At the AM05 level, Ti substituting for Hf in HfNb2P (space group Cmcm) (sublattice concentration 1/6) shows an electronic density of states near the Fermi level (within about 0.4 eV) of 0.547 states/eV per atom.
According to DFT (r2SCAN), Bi substituting for vanadium in HfVO4 (space group C2/m) (sublattice concentration 1/6) has a total magnetic moment per cell of 4 μB and a highest spin moment of any atom of 0.803 μB.
According to hybrid DFT (HSE06), a (100)-oriented film of SrZnAsF (about 8 Å thick, with antimony in place of the outermost arsenic) has a calculated smallest valence-to-conduction band gap at the same k-point of 1.278 eV.
According to DFT-PBEsol, BeZn3S2Se2 (space group R3m) has a lowest ω_opt(Γ) (< 0 if imaginary) of 48.59 cm⁻¹.